Computed values

ordered Ta₀.₂₅Nb₀.₇₅S₂ in P2/m, No. 10 was studied in vdW-DF-C09, where its density of electronic states g(E) within roughly 0.4 eV on either side of the Fermi level equals 0.484 states/eV per atom.
TaW2MoSe8 in Pmm2 (-1% biaxial strain in the (010) plane) was studied in GFN1-xTB (tight binding), where its density of electronic states g(E) within roughly 0.4 eV on either side of the Fermi level equals 0.291 states/eV per atom, its elastic strain energy equals 2.254 meV per atom and its ⟨σ_∥⟩ (tension positive) equals -1.898 GPa.